First-principles data

With rev-vdW-DF2, we obtain for CH3CH2CH2 adsorbed on C54-TiSi2(111) with Si termination a q_ads (Bader) of -0.65 e, a change in work function due to adsorption of one adsorbate per 1.36 nm² of -0.32 eV and a largest harmonic frequency of the adsorbed species of 3008 1/cm.
With rev-vdW-DF2, we obtain for MoOCp adsorbed on Mo(321) a q_ads (Bader) of -1.84 e, a change in work function due to adsorption of one adsorbate per 1.11 nm² of -0.40 eV and a largest harmonic frequency of the adsorbed species of 3037 1/cm.
With rev-vdW-DF2, we obtain for CH3C(C)C(CH2)CH2 adsorbed on Ru(10-15) a q_ads (Bader) of -0.82 e, a change in work function due to adsorption of one adsorbate per 1.35 nm² of -0.40 eV and a largest harmonic frequency of the adsorbed species of 3096 1/cm.
Calculations on H2O adsorbed on Si0.5Ge0.5(100) terminated by OH at every dimer Si and H at every dimer Ge, on alternating sides of the row (molecular adsorption, coverage 0.82 nm⁻²) with r2SCAN+rVV10 (remark: one random arrangement of the alloy) yield an adsorbate net charge from Bader analysis of -0.01 e and a vacuum level shift upon adsorption of 0.16 eV.
With r2SCAN+rVV10, we obtain for C2H2 on hydroxylated α-Al2O3(0001) with 15.3 bridging OH per nm² (molecular adsorption, coverage 0.73 nm⁻²) (remark: some Bader basins are ill defined) an adsorbate net charge from Bader analysis of 0.00 e.
Calculations on PF2 on Si-terminated NiSi2(111) with rev-vdW-DF2 yield a q_ads (Bader) of -0.33 e, a change in work function due to adsorption of one adsorbate per 1.15 nm² of 0.26 eV and a largest harmonic frequency of the adsorbed species of 748 1/cm.
Calculations on Ir(EtCp) adsorbed on Ir(111) with rev-vdW-DF2 yield a q_ads (Bader) of 0.30 e, a change in work function due to adsorption of one adsorbate per 1.03 nm² of -1.42 eV and a largest harmonic frequency of the adsorbed species of 3156 1/cm.
With r2SCAN+rVV10, we obtain for OH adsorbed on amorphous SiO2 with 2.1 OSiMe3 and 2.1 OH per nm² (coverage 0.69 per nm², intact) (remark: distant slab atoms move, so it may depend on the cell's size; one small patch, and a learned potential made the glass; the surface is metastable, as it has a lower form) an adsorbate net charge from Bader analysis of -0.83 e, a vacuum level shift upon adsorption of -0.58 eV and an unsigned net spin moment of the adsorbate by Hirshfeld population analysis of 0.00 μB.